formula	space group	system	functional	remark	result
CaZn2Al2	I4/mmm	-	r²SCAN	-	resistivity ρ at 300 K 8.6 μΩ·cm
HgSn2Se3	R3m	-	HSEsol	-	E_f -0.35 eV atom⁻¹
Al2TiO5	Cc	-	HSE06	-	mean atomic volume 9.3 A^3/atom
AlSn2Ge2	I-4	-	r2SCAN+rVV10	-	plasma frequency along the a axis 3.79 eV; plasma frequency for light polarized along b 3.79 eV; c-axis plasma frequency 4.00 eV; maximum directional plasma frequency ωp,max 4.00 eV
LiBe3NOF8	R3	-	r2SCAN+D3	-	net magnetization 0.00 Bohr magnetons per atom
CuBS2	Pna21	-	r²SCAN	-	bulk modulus B0 121 GPa
CaCuO2	P4/mmm	-	r2SCAN+U+rVV10 with independent particles and r2SCAN+U+rVV10's gap	-	difference in optical absorption threshold between polarizations 0.19 eV; IPA optical dielectric constant 6.58
ScTeI	Pmmn	-	r2SCAN+D4	-	volumetric mass density 4.84 g/cc; decomposition energy (negative if stable) 5 meV per atom
Sr8BiSb3Se2	C2	carriers: both	HSE06	-	smallest HSE06 direct gap between the first and second conduction bands near the band edge 0.33 eV; minimum vertical separation between the two lowest conduction bands near the CBM (HSE06, up to 5 eV) 0.33 eV; hole mass mh along the lowest-mass direction with the HSE06 hybrid functional 0.30 m₀; mh* in the heaviest direction (HSE06) 0.74 m₀; m*_DOS,h (HSE06) 0.36 m₀; assured DOS mass md* for holes from HSE06 0.36 m₀
Pt4Ge3Sb2Te3	R3	(11-20) surface	r2SCAN+rVV10	may be polar	surface energy per unit area 1.30 J/m²
Lu3HfTe4	Pm-3m	-	r2SCAN+rVV10	-	net magnetization 0.00 Bohr magnetons per atom
cesium orthovanadate (Cs3VO4)	Pnma	-	r²SCAN	-	shear elastic modulus 10 GPa; Young's modulus of elasticity 27 GPa